LAK ΔSCF on r²SCAN geometries run on InGaZnO4 quenched into the amorphous state at 3 K ps⁻¹, Zn atom (neighbours O at 1.97, 2.01, 2.04 and 2.09 Å; H at 1.81 Å; nearest metal Ga at 2.97 Å; 1.81 Å from the defect) at interstitial H (charge -1; as H on metal; nearest metals Zn at 1.8 Å, Zn at 2.0 Å, Ga at 2.0 Å, Ga at 2.8 Å and Zn at 3.1 Å) (remark: not checked against measurements; a learned potential made the glass; usually not the lowest form at this charge; without the cell's charged background, about 0.2 eV higher per unit of positive charge) finished: Zn 2p core-level binding energy shift relative to the Zn average in the defect-free film = -0.54 eV